First-principles data

formula  symmetry  case  theory  remark  E_form [eV]
Cd2Mg2Te5Zn  Cm  neutral Cu(i) defect, 40-atom host supercell, chemical potentials taken from the elemental phases  r2SCAN meta-GGA  -  2.08
Bi2Cs2MgSr  P-4m2  neutral Cu(i) defect, 24-atom host supercell, chemical potentials taken from the elemental phases  HSE06 hybrid DFT  doubtful: it includes the strain energy of another functional's geometry  1.51
potassium pentaselenide  C2/m  neutral V(Se) defect (4-fold site), 28-atom supercell, K-rich conditions  PET-MAD-S 1.6 (machine-learned potential)  -  -0.09
AsCs4I  R-3m  neutral V(Cs) defect (next to 1 As), 24-atom host supercell, chemical potentials taken from the elemental phases  PET-MAD-S 1.6 (machine-learned potential)  -  1.01
IrSrTa  P4/nmm  neutral Sr(Ta) defect, 24-atom host supercell, chemical potentials taken from the elemental phases  r2SCAN meta-GGA  -  2.23
Ag5MgSr  I-4m2  neutral V(Ag) defect (11-fold site), 28-atom host supercell, chemical potentials taken from the elemental phases  DFT (PBEsol)  -  0.79
Al3As3GaSb  Pmm2  neutral As(Ga) defect, 32-atom host supercell, chemical potentials taken from the elemental phases  DFT-LDA  doubtful: it includes the strain energy of another functional's geometry  1.81
FeGe2RuSr  I-4m2  neutral V(Ru) defect, 25-atom host supercell, chemical potentials taken from the elemental phases  DFT-LDA  doubtful: it includes the strain energy of another functional's geometry  1.00
AlNiRu2Ti2  P3m1  neutral V(Al) defect, 36-atom host supercell, chemical potentials taken from the elemental phases  SevenNet-l3i5 (machine-learned potential)  -  3.11
HfO4Sn  P-42_1m  neutral V(O) defect (next to 1 Hf and 2 Sn), 24-atom host supercell, chemical potentials taken from the elemental phases  DFT (PBEsol)  -  4.34
Pb4S3Se  R-3m  neutral V(S) defect (site 2 of 2), 32-atom host supercell, chemical potentials taken from the elemental phases  HSE06 hybrid DFT  doubtful: it includes the strain energy of another functional's geometry  2.33
MoNb2P5Ta2  P-6m2  neutral Mo(i) defect, 30-atom host supercell, chemical potentials taken from the elemental phases  N12  doubtful: it includes the strain energy of another functional's geometry  5.37
kieserite-type H2MnO5Se  -  neutral V(H) defect, 36-atom host supercell, chemical potentials taken from the elemental phases  r2SCAN meta-GGA  not the ground state  1.27
Fr2H4Mg  I4/mmm  neutral V(H) defect (6-fold site), 35-atom host supercell, chemical potentials taken from the elemental phases  DFT (PBEsol)  -  1.12
Ge4Si3  I-4m2  neutral Ge(Si) defect (site 2 of 3), 70-atom supercell, Si-rich conditions  HSE06 hybrid DFT  doubtful: it includes the strain energy of another functional's geometry  -0.03
Cu2RhSe4  P2/m  neutral N(i) defect, 28-atom host supercell, chemical potentials taken from the elemental phases  DFT-LDA  doubtful: it includes the strain energy of another functional's geometry  1.95